First-principles data

rev-vdW-DF2 predicts that the band of the Si-O stretch of OH bonded to Si (the lower in wavenumber of 2 such; one mode per cell) at the reacting site after the step Mg-O-H* + Hf(NMe2)4 → Mg-O-Hf(NMe2)3* + HNMe2 (earlier: MgCp2 binds at O-H and loses Cp as CpH, then H2O replaces the grafted group's Cp with OH, releasing CpH) on hydroxylated α-cristobalite SiO₂(101) (single silanols, 4.9 OH/nm²) (1.6 nm² per periodic cell) (remark: the product may have lower forms) has an average length of the stretching bonds of 1.643 Å.